Simulation summary

At the HSE06 (relaxed in HSE06) level, the N_O defect in melt-quenched amorphous InGaZnO₄ (quench rate: 270 K/ps) (at an O site originally bonded to Ga at 1.90 Å, Zn at 1.98 Å, Zn at 2.05 Å, In at 2.19 Å) (remark: a learned potential made the glass; not checked against measurements, and a related check on crystals missed; one site in one model) shows a U_eff of -0.05 eV.